Simulation summary

crystal & space group & system & theory & remark & result \\
\hline
Cu adatom on the mixed Al–Cu termination of C2/m CuAl(100) & - & most stable ideal bulk termination, β = 125° cell setting & GGA-PBEsol & the same calculation in r2SCAN missed its lab check on pure metals' adatoms; a lower form of the defect may exist; this ideal face wouldn't be stable in equilibrium & migration energy along [01̄0] 0.26 eV; E_f + Em, diffusion ∥ [01̄0], stoichiometric, 300 °C 1.08 eV \\
fcc silver & - & V_Ag-mediated Cu_Ag diffusion, path: the lowest for long-range travel & RPBE & - & migration barrier 0.56 eV \\
fcc Ir & Fm-3m & N migration by the interstitial mechanism, path: the lowest for long-range travel & r²SCAN & - & migration barrier 2.30 eV \\
Si adatom on Si-terminated A15 Mo3Si(111) & - & non-reconstructed surface, lowest-γ termination & GGA-PBEsol & the same calculation in r2SCAN missed its lab check on pure metals' adatoms; a lower path may exist; this ideal face wouldn't be stable in equilibrium & migration barrier 1.34 eV \\
Si adatom on Si-terminated W5Si3-type W5Si3(110) & - & lowest-energy surface reconstruction found within the (1×1) cell & RPBE & the same calculation in r2SCAN missed its lab check on pure metals' adatoms & migration energy along [001] 0.62 eV; E_f + Em, diffusion ∥ [001], stoichiometric, 300 °C 1.47 eV; migration energy barrier transverse to [001] 0.83 eV; activation energy for diffusion perpendicular to [001] (formation + migration), stoichiometric crystal at 300 °C 1.69 eV \\
WC & P-6m2 & Li migration by the vacancy mechanism, on W's site, paired with a vacancy of W & PBEsol on r2SCAN geometries & not checked against measurements; activation energies built on it missed their lab check & Em in the (001) plane 3.07 eV; upper bound on the migration barrier for three-dimensional diffusion 4.14 eV; E_saddle,max (solute hops) − E_min (solute–vacancy pair) 0.78 eV \\
Ti₂CN & No. 141 & Si diffusion by exchange with a vacancy, ordered alloy, substitutional on the Ti site, paired with a Ti vacancy & RPBE on r2SCAN geometries & not checked against measurements; activation energies built on it missed their lab check & migration energy along [100] 3.68 eV; upper bound on the migration barrier for three-dimensional diffusion 3.71 eV; E_saddle,max (solute hops) − E_min (solute–vacancy pair) 1.46 eV \\
HfN (hafnium nitride) & No. 225 & Pt interstitial migration & PBEsol on r2SCAN geometries & not checked against measurements & 3D migration barrier 2.15 eV; solution energy at the highest saddle point, relative to bulk Pt 11.19 eV; energy cost of the true interstitial over the most stable form, where it replaces a host atom on its site 1.66 eV; interstitial migration energy Em along a path that never takes a substitutional site 0.49 eV \\
Zr₂Si (dizirconium silicide) & No. 140 & complex of one Zr atom on an Si site and one Si vacancy & GGA-PBEsol & the same calculation in r2SCAN missed its lab check on diffusion in compounds; a lower path may exist & migration barrier perpendicular to the c axis 5.22 eV; Q⊥c (formation plus migration), stoichiometric crystal at 300 °C 10.14 eV \\
diffusion of the Ni self-interstitial in bulk NiSi2 & - & - & RPBE & the same calculation in r2SCAN missed its lab check; a path might leave an antisite behind & migration energy 1.40 eV \\
beta-silicon nitride & - & Pd interstitial migration, path: the lowest for long-range travel along one line, charge 0 & GGA-PBEsol & not checked against measurements & migration barrier 0.30 eV; activation volume for migration (positive when the barrier increases with pressure) 0.1 Å³; strain derivative of the migration barrier for biaxial strain in the (001) plane (tensile positive) -24 meV/%; change in migration barrier per unit tensile strain, uniaxial stress along [100] -7 meV/% \\
Cu₂O (cuprous oxide) & No. 224 & In interstitial migration, path: the lowest for long-range travel, charge +1 & HSE06 & not checked against measurements & migration barrier 0.62 eV \\